First-principles data

Crystal & Space group & Theory & Effective electron mass in the b direction [m₀] & Electron effective mass m$_e$* at 8° from a [m₀] \\
\hline
potassium yttrium plutonium selenide K$_3$Y$_2$PuSe$_6$ & C2/m & r²SCAN+rVV10 & 6.3 & 29 \\